First-principles data

formula & case & functional & remark & DSS [MHz] & unsigned ZFS E value (electron spin dipolar term only) [MHz] \\
\hline
cubic diamond (carbon) & substitutional Cd impurity, q = 0, S = 1, approx. C3v & r²SCAN on HSE06 geometries & such values missed their lab check; not corrected for spin contamination & 2274 & 0.00 \\